Simulation summary

At the PET-MAD-S 1.6 (machine-learned potential) level, As₃GaIn₅P₃ (space group Cm) (remark: without LO-TO splitting) shows a highest zone-center phonon of 330 cm-1.

At the DFT (PBEsol) level, CdHg4S5 (space group R3m) shows a theoretical band gap of 0.00 eV.

According to PBE+U, Gd2Ag2Ge3 (space group P21/m) has a formation energy of -0.52 eV/atom.

According to DFT-LDA, CdO₂Sn (space group P4/nmm) has a volume of 15.5 Å³/atom.

According to MACE-MPA-0 (machine-learned potential), Ge₂Pd₃PtSi₂ (space group Pm) has a shear modulus (Hill average) of 50.02 GPa and a Young's modulus (Hill average) of 133.2 GPa.

According to DFT-LDA, NbReS2Se2 (space group P3m1) (remark: doubtful: it includes the strain energy of another functional's geometry) has a formation energy of -0.71 eV/atom.

According to DFT (PBE), Li₂Rh₄ScTa (space group R3̄m) has a formation energy of -0.59 eV/atom.

At the optB88-vdW level, hcp Li (space group P63/mmc) shows a density of states within about 0.2 eV of the Fermi level of 0.486 states/eV per atom and a mean Fermi velocity of 7.951 10⁵ m/s.

According to DFT (PBE), AgInS2 (space group I-42d) (on the lattice of AgInSe2) has a shear modulus (Hill average) of 15.88 GPa, a Young's modulus (Hill average) of 38.97 GPa, an elastic constant C11 of 37.94 GPa, an elastic constant C12 of 15.09 GPa and an elastic constant C13 of 16.87 GPa.

At the DFT (PBE) level, Hg₅S₇SeZn₃ (space group P3m1) (under biaxial strain of -0.5% in the (112̄0) plane) shows a volume of 24.7 Å³/atom.

At the revPBE level, IrNbPtW (space group Pmm2) shows a theoretical band gap of 0.00 eV.

According to MACE-MPA-0 (machine-learned potential), Hf₂O₆PbSr (space group P4/nbm) has a volume of 14.1 Å³/atom.